Computed values

formula	system	functional	remark	mean polar displacement of Ti along a [Å]	mean polar displacement of Ti along b [Å]	mean polar displacement of Ti along c [Å]
Pb-doped anatase TiO2 with 1 Pb substituting for Ti and 1 oxygen vacancy per 16 formula units	lowest-energy config. found, stress = 0, SG Pm, ideal anatase axes a ≤ b	r2SCAN+rVV10	not checked against measurements; includes local shifts around the defects	0.024	0.000	0.028